{"formula": "non-crystalline In–Ga–Zn oxide with [In]:[Ga]:[Zn] = 2:1:1", "case": "O atom (neighbours Ga at 1.85 Å (which has 4 O), Zn at 1.99 Å (4 O), In at 2.07 Å (4 O); 2.1 Å from the defect) at an O vacancy (charge +2; the missing O was bonded to 2 In and 1 Zn; nearest metals In at 2.5 Å, In at 2.5 Å, Zn at 2.6 Å, Ga at 2.7 Å and Ga at 3.4 Å), convolved with a 1 eV broadening function, energies calibrated on the observed peak of ZnO", "xc": "r²SCAN with half a core hole", "remark": "not checked against measurements; a learned potential made the glass", "O K-edge XANES peak height (absolute cross section, peak 1 of 3) [Mb]": 1.26, "cross section at the 2nd of 3 maxima in the O K-edge NEXAFS [Mb]": 0.57, "O K-edge absorption cross section at the 3rd of 3 peaks [Mb]": 0.58}
{"formula": "MoN", "sg": "Pnma", "case": "V migration by the vacancy mechanism, on Mo's site, paired with a vacancy of Mo, axes b < c < a", "xc": "PBEsol on r²SCAN geometries", "remark": "the same calculation in r2SCAN missed its lab check; the perfect host can distort, which makes this less sure", "diffusion activation energy at constant vacancy concentration [eV]": 2.66}
{"formula": "entrance complex for the Ir(PF3)4 + H2 abstraction channel of the gas-phase H + IrH(PF3)4 reaction", "case": "doublet spin state", "xc": "ωB97X-D3(BJ)", "entropy difference ΔS vs. free reactants (298 K, 1 bar) [J/(mol K)]": -58.8, "Hirshfeld partial charge summed over the first reactant's atoms [e]": -0.01, "total spin population on the atoms of the first reactant": 0.01}
{"formula": "reaction HI* → H* + I* on Si-terminated PtSi(011) (axes b < a < c) precovered with 6.3 I per nm²", "case": "supercell area of 1.58 nm²", "xc": "harmonic transition-state theory on RPBE//rev-vdW-DF2", "remark": "the surface itself rearranges", "lg(k_fwd/s⁻¹) at 200 °C": -5.9, "lg(k_fwd/s⁻¹) at 300 °C": -2.9, "lg(k_fwd/s⁻¹) at 400 °C": -0.8, "log10 of the reverse reaction rate per site in s⁻¹ at unit coverages and 300 °C": 6.0, "log10 of the reactive sticking probability at 300 °C, assuming no blocking by the layer": -18.2}
{"formula": "V_O + F near the Al2O3/GaN(0001) interface", "case": "depth 4.8 Å in a-Al2O3 from interface 1 with the Ga face (0001) of GaN", "xc": "HISS", "remark": "one site in one model; not checked against measurements", "dissociation energy for release of a free F atom, defect charge q = +1 in both initial and final states [eV]": 7.70, "F removal energy referenced to the free atom at EF = Ev + Eg of GaN (positive if bound) [eV]": 5.68}
{"formula": "a single Fe adatom on monolayer WS2", "xc": "rev-vdW-DF2", "remark": "the same calculation in r2SCAN+rVV10 missed its lab check on metal adatoms", "adatom adsorption energy E_ads (gas-phase atom as zero, negative if bound) [eV]": -1.953}
{"formula": "α-cristobalite SiO2(101) with 4.9 single silanols per nm² after addition of 0.6 HCl per nm²", "case": "recoil ejection of SiCl from the surface, SiCl launched as a whole along the outward normal, its Si having 3 bonds to surface O and lying 3.51 Å below the outermost atom, 1.63 nm² surface cell, T = 0 K", "xc": "r2SCAN", "remark": "not checked against measurements", "energy to remove a neutral SiCl fragment to infinity without any relaxation [eV]": 15.88}
{"formula": "excess boron atom in a-WN", "case": "in one cell, at the most stable site, with nearby atoms N 1.45, N 1.47, W 2.34, W 2.35, W 2.35, W 2.68, W 2.71 Å away, without zero-point energy", "xc": "PBEsol on rescaled r²SCAN geometries", "remark": "not checked against measurements; a most stable site has a host atom moved to another place, and a lower one may have been missed; a learned potential made the glass", "minimum solution energy over sites, per atom, relative to α-rhombohedral B [eV]": -1.59}